Calculated properties

formula & symmetry & case & theory & remark & result \\
\hline
HfO$_4$Sn(100) & Cmmm & 13.6-Å-thick slab & PW91 & - & EA 6.04 eV \\
MgTe$_3$Zn$_2$(11$\bar{2}$0) & P3m1 & 6.5-Å-thick slab & GGA-PBE & doubtful: it includes the strain energy of another functional's geometry & E$_{surf}$ 0.32 J m⁻² \\
double perovskite MoO$_6$Sr$_2$Zn & I4/m & vanadium at the molybdenum position, 1 of 4 replaced & r²SCAN & - & maximum atom-resolved spin moment 0.094 Bohr magnetons \\
HfN$_2$W(11$\bar{2}$0) & P$\bar{6}$m2 & 5.5-Å-thick slab & LDA & - & DOS within ~0.2 eV of E$_F$ 0.206 states/eV per atom \\
CdMnTe$_2$ & Pmn2$_1$ & - & PET-OMat-S (machine-learned potential) & not the ground state & Voigt–Reuss–Hill shear modulus 11.88 GPa; E$_{Hill}$ 32.19 GPa \\
MnAu2 & I4/mmm & - & PET-OMat-S (machine-learned potential) & - & V/N 16.9 Å3/atom \\
Al$_2$SSe(100) & Pmn2$_1$ & 9.4-Å-thick slab & LDA & - & E$_{vac}$ − E$_{VBM}$ 5.36 eV \\
BiSbSe$_2$Te & C2/m & - & PBE+D3(BJ) & - & a 19.36 Å; b-axis lattice constant 4.167 Å; unit-cell edge length c 7.234 Å; mass per unit volume 7.068 g/cm³; mean distance to the closest neighbouring atom 2.887 Å; β (conventional cell) 97.08 degrees \\